Zr2Al3 (space group Fdd2), r2SCAN structure, axes c < a < b
functional: LAK
ballistic conductance per area (across the (001) plane): 0.480 ×10¹⁵ S/m²
ballistic conductance per area (across the (100) plane): 0.358 ×10¹⁵ S/m²
ballistic conductance per area (across the (010) plane): 0.309 ×10¹⁵ S/m²
ballistic conductance per area (across the (110) plane): 0.337 ×10¹⁵ S/m²
ballistic conductance per area (across the (101) plane): 0.443 ×10¹⁵ S/m²
ballistic conductance per area (across the (011) plane): 0.458 ×10¹⁵ S/m²

MgZn2-type BaMg2, r2SCAN structure
functional: HSE06
ballistic conductance per area (across the (0001) plane): 0.177 ×10¹⁵ S/m²
ballistic conductance per area (across the (10-10) plane): 0.364 ×10¹⁵ S/m²
ballistic conductance per area (across the (11-20) plane): 0.374 ×10¹⁵ S/m²
ballistic conductance per area (across the (10-11) plane): 0.337 ×10¹⁵ S/m²

LuIr3B2 (space group P6/mmm), r2SCAN structure
functional: PBEsol
ballistic conductance per area (across the (0001) plane): 0.692 ×10¹⁵ S/m²
ballistic conductance per area (across the (10-10) plane): 0.337 ×10¹⁵ S/m²
ballistic conductance per area (across the (11-20) plane): 0.339 ×10¹⁵ S/m²
ballistic conductance per area (across the (10-11) plane): 0.627 ×10¹⁵ S/m²

hcp Os
functional: PBEsol
remark: not checked against measurements
ballistic conductance per area (across the (0001) plane): 1.44 ×10¹⁵ S/m²
ballistic conductance per area (across the (10-10) plane): 1.14 ×10¹⁵ S/m²
ballistic conductance per area (across the (11-20) plane): 1.19 ×10¹⁵ S/m²
ballistic conductance per area (across the (10-11) plane): 1.35 ×10¹⁵ S/m²
ballistic conductance per area (mean over all planes): 1.36 ×10¹⁵ S/m²